Task: estimate the r²SCAN result for silver at the indium position in zinc-blende indium phosphide in F-43m, No. 216 (in the q = -2 charge state).
Answer: distance from Ag to P (the 4 nearest P) 2.48 Å and stretching force constant between Ag and P (the 4 nearest P) 3.3 eV/Å²